Computed values

formula & space group & case & functional & remark & substitution energy [eV] \\
\hline
Sc4RuPd3 & P4/mmm & Ni substituting for Ru, 1 in 4 & vdW-DF2 & doubtful: it includes the strain energy of another functional's geometry & 0.52 \\
Si3GeSn2 & #156 & aluminum at the silicon position (site 5 of 6), sublattice concentration 1/18 & DFT (LDA) & doubtful: it includes the strain energy of another functional's geometry & 0.26 \\
CaHfPd6 & P4/mmm & Na substituting for Ca, 1 in 4 & DFT-HSE06 & - & 2.14 \\
CuO & #131 & germanium at the oxygen position, sublattice concentration 1/16 & DFT-r2SCAN & - & 3.00 \\
Au8Ag3Al2 & Cmmm & Si substituting for Al, 1 in 4 & MACE-MPA-0 (machine-learned potential) & - & 1.02 \\
ScIr2In & P4/mmm & Au substituting for Ir, 1 in 16 & MACE-MPA-0 (machine-learned potential) & - & 0.47 \\
hexagonal Ti5Si3 & - & lutetium at the titanium position (8-fold site), sublattice concentration 1/20 & mBEEF & doubtful: it includes the strain energy of another functional's geometry & 1.84 \\
La4Te7 & Cmm2 & I substituting for Te (5-fold site), 1 in 21 & PET-MAD-S 1.6 (machine-learned potential) & - & -0.14 \\
ZnAl2Se3Te & #1 & silver at the zinc position, sublattice concentration 1/5 & DFT-PBEsol & - & 1.64 \\
Nb5Si3 & #69 & indium at the silicon position (site 3 of 3), sublattice concentration 1/12 & DFT-PBEsol & - & 3.15 \\
MgLaNi2P2 & #164 & aluminum at the magnesium position, sublattice concentration 1/4 & MACE-MPA-0 (machine-learned potential) & - & 0.14 \\
ScPd5Te & #123 & chlorine at the tellurium position, sublattice concentration 1/4 & DFT-HSE06 & - & 1.69 \\
MgHf2In3 & #65 & aluminum at the magnesium position, sublattice concentration 1/6 & mBEEF & doubtful: it includes the strain energy of another functional's geometry & 0.18 \\
CaTiNbIr2 & I-4m2 & Sc substituting for Ca, 1 in 5 & DFT-HSE06 & - & -0.31 \\
ordered Ga0.25Al0.75P0.25As0.75 & #25 & zinc at the gallium position, sublattice concentration 1/4 & PET-MAD-S 1.6+D3(BJ) (machine-learned potential) & - & 0.55 \\
ScTiPd6 & P4/mmm & Au substituting for Pd (next to 8 Pd and 4 Ti), 1 in 24 & DFT-PBEsol & doubtful & -0.06 \\
Cs2SiH6 & #225 & gallium at the silicon position, sublattice concentration 1/8 & DFT-PBEsol & - & 2.56 \\
ordered CuAlSe1.5Te0.5 & #5 & phosphorus at the selenium position (site 2 of 2), sublattice concentration 1/12 & DFT-PBEsol & - & 1.04 \\
MnAl5 & P21/m & Pb substituting for Al (site 4 of 4), 1 in 30 & MACE-MPA-0 (machine-learned potential) & - & 1.53 \\
jimboite (Mn3B2O6) & - & sulfur at the oxygen position (site 1 of 2), sublattice concentration 1/24 & DFT-PBEsol & not the ground state & 3.61 \\
PdAu2Zn5 & #12 & platinum at the palladium position, sublattice concentration 1/4 & DFT-HSE06 & - & -0.10 \\
ordered W0.5Mo0.5STe & #160 & bromine at the sulfur position (next to 3 Mo), sublattice concentration 1/8 & DFT-PBEsol & doubtful: it includes the strain energy of another functional's geometry & 1.04 \\
Sn2Ge2SSe7 & P1 & In substituting for Ge (next to 6 Se), 1 in 4 & r2SCAN+D3(BJ)+SOC & doubtful: it includes the strain energy of another functional's geometry & -0.56 \\
Nb2Sn3S6Se4 & #1 & indium at the tin position (next to 4 S and 2 Se), sublattice concentration 1/6 & r2SCAN+rVV10 & doubtful: it includes the strain energy of another functional's geometry & -0.20 \\